First-principles data

monoclinic HfO2 in P21/c, Zr on Hf's site, charge -1, spin 1/2, about C1 symmetry, nucleus: Zr with 7 O at 2.11 to 2.30 Å, part of the defect and with the most spin | hybrid DFT (HSE06) | atomic spin population (Voronoi partitioning): 0.440 electrons | spin-up minus spin-down s occupation in the atom's PAW sphere: 0.033 electrons | p-orbital spin population in the atom's PAW sphere: -0.001 electrons | d-orbital spin population in the atom's PAW sphere: 0.332 electrons | f-projected spin magnetization within the atom's PAW sphere: 0.001 electrons
silicon, substitutional Y impurity, charge 0, spin 1/2, about C1 symmetry, nucleus: Si with 4 Si at 2.34 to 2.36 Å, 5.27 Å from the atom with the most spin | PBEsol on HSE06 geometries (remark: sensitive to the k-mesh) | atomic spin population (Voronoi partitioning): 0.018 electrons
alpha-quartz silica, native O interstitial complexed with a native O interstitial, charge +1, spin 1/2, about C2 symmetry, nucleus: Si with 4 O at 1.59 to 1.64 Å, 2.83 Å from the atom with the most spin, mean of 2 alike | r2SCAN on HSE06 geometries | atomic spin population (Voronoi partitioning): 0.000 electrons
zinc blende SiGe in F-43m, native Ge interstitial, an ordered alloy, charge +1, spin 1/2, about Cs symmetry, nucleus: Si with 4 Ge at 2.40 to 2.41 Å, 4.62 Å from the atom with the most spin | PBEsol on HSE06 geometries (remark: this charge is never the stable one) | atomic spin population (Voronoi partitioning): 0.029 electrons